Crystal	Symmetry	Case	Method	Remark	Result	experiment
CaYTeSe	R3m	-	PBEsol	-	density of states within about 0.2 eV of the Fermi energy 0.389 states/eV per atom; average Fermi velocity 5.850 10⁵ m/s	-
ZrSe₂Cl₂	C2/m, monoclinic	2D slab, 1L	LDA	-	electron affinity χ 4.70 eV	-
Co₅RuTa₂	Cmmm, orthorhombic	Ru-site Ni, site fraction 1/4	PBEsol	-	energy of substitution -0.36 eV	-
IrBaAs₂	-	(001)-oriented film, thickness ≈ 11 Å, indices referred to the ordered cell, Co substituted for the outermost Ir	r2SCAN	-	density of states within about 0.2 eV of the Fermi energy 0.594 states/eV per atom	-
Ba2TaS2Se2	I4/mmm	-	PET-OMat-S (machine-learned potential)	-	formation enthalpy -1.60 eV per atom	-
AlCo₆Fe₅	-	(001)-oriented film, parent-cubic {110} orientation, thickness of about 12 Å, with replacement of the outermost cobalt by nickel	r2SCAN	-	net magnetic moment μ 1.92 μ_B/atom	-
Ga₂Ca₃P₄	C2/c, monoclinic	Ga-site Pb, with 12.5% lead	PBEsol	-	computed largest energy gap near the Fermi level 0.334 eV; computed HOMO-LUMO gap 0.000 eV	-
AlNiRuNb	I4̄m2, tetragonal	Ru-site Co, site fraction 1/8	SOGGA11	-	density of states within about 0.4 eV of the Fermi energy 0.725 states/eV per atom; total spin magnetic moment of the cell 0.005 μB; maximum local spin moment 0.003 μB	-
Au₂YMg	P6₃/mmc, hexagonal	(101̄0) slab, 8.0-Å-thick slab	LDA	doubtful	density of states within about 0.2 eV of the Fermi energy 0.651 states/eV per atom	-
Al₂Pt₄YMg	R3̄m, rhombohedral	(112̄0) slab, 4.3-Å-thick slab	PBEsol	-	surface energy γ 1.50 J m-2	-
Al₃Ga₅TeSe₇	P3m1, trigonal	-	r2SCAN+D3(BJ)	-	formation enthalpy -0.69 eV per atom	-
ordered YAs₀.₂Sb₀.₈	I4/mmm, tetragonal	(100) slab, 4.3-Å-thick slab	r2SCAN	-	computed electronic band gap 0.85 eV	-
NiPd₂Sc	P4/mmm, tetragonal	neutral Pd on the Ni site, 32-atom simulation cell, with respect to the elemental phases	r2SCAN	doubtful	defect formation enthalpy ΔH_f -0.74 eV	-
Au₄Co₃Sc₂	Fmmm, orthorhombic	-	r2SCAN	-	net magnetic moment μ 0.44 μ_B/atom	-
MgH₂OCl₂	Pnma, orthorhombic	(100) slab, 8.8-Å-thick slab	TASK	-	electron affinity χ 0.44 eV	-
CuRu₃Ta₂Ti₂	R3m, rhombohedral	(112̄0) slab, 10.9-Å-thick slab	PBEsol	-	density of states within about 0.2 eV of the Fermi energy 0.615 states/eV per atom	-
Sn7Ge2Si5	Imm2	-	HSE06	-	density of states within about 0.4 eV of the Fermi energy 0.056 states/eV per atom	-
Zn₃Sr	R3̄m, rhombohedral	(112̄0) slab, 8.6-Å-thick slab	LDA	-	density of states within about 0.2 eV of the Fermi energy 0.500 states/eV per atom	-
CoPt2	I41/amd	(110) surface, 4.0 Å film	r2SCAN	-	surface energy γ 2.12 J m-2	-
YPo	Fm3̄m, cubic	-	optPBE-vdW	-	B_0 53 GPa	-
Mo₇V	P4/mmm, tetragonal	Mo-site W (site 2 of 4), site fraction 1/28	HSE06	-	energy of substitution -0.03 eV	-
Ti₃WO₈	Immm, orthorhombic	neutral O vacancy (site 1 of 3), 36-atom simulation cell, with respect to the elemental phases	HSE06	doubtful: it includes the strain energy of another functional's geometry	defect formation enthalpy ΔH_f 5.28 eV	-
CoSn₂ (cobalt distannide)	I4/mcm, tetragonal	Sn-site Ti, site fraction 1/16	HSEsol	-	density of states within about 0.4 eV of the Fermi energy 0.330 states/eV per atom	-
Zr₂ScMg	Pmm2, orthorhombic	neutral Zr vacancy (next to 2 Mg, 4 Sc and 6 Zr), supercell size: 32 atoms	LDA	-	density of states within about 0.4 eV of the Fermi energy 1.234 states/eV per atom	-
YScPd2Ga2	P-3m1	(10-10) surface, 11.4 Å film	r2SCAN	-	surface energy γ 1.78 J m-2	-
PbTe (lead telluride)	P6₃/mmc, hexagonal	(112̄0) slab, 9.0-Å-thick slab	LDA	-	computed E_g (direct) 1.031 eV	bulk PbTe (rocksalt, Fm-3m): smallest direct gap = 0.32 eV (300 K)
Al₆Cu₃Mn	P3m1, trigonal	(112̄0) slab, 8.2-Å-thick slab	HSE06	-	density of states within about 0.2 eV of the Fermi energy 0.241 states/eV per atom; maximum local spin moment 4.063 μB	-
HfMoGe	Pnma	(100) surface, 10.4 Å film	r2SCAN	-	density of states within about 0.2 eV of the Fermi energy 0.549 states/eV per atom	-
Ga5Al2Sb7	R3m	-	HSE06	-	computed largest energy gap near the Fermi level 0.941 eV; computed HOMO-LUMO gap 0.941 eV	-
ZnN₂H₄Te	P2₁, monoclinic	neutral H vacancy (site 4 of 4), supercell size: 32 atoms	HSE06	doubtful: differences from other cells or methods may come from unequal k-meshes, smearings or other settings	maximum local spin moment 0.261 μB	-
Sr₂SbSnAs	P1̄, triclinic	As-site Si, site fraction 1/6	HSE06	-	energy of substitution 2.56 eV	-
Y₂Ge₃N₄O₃	P4̄2₁m, tetragonal	(100) slab, 7.8-Å-thick slab	HSE06	-	surface energy γ 2.03 J m-2	-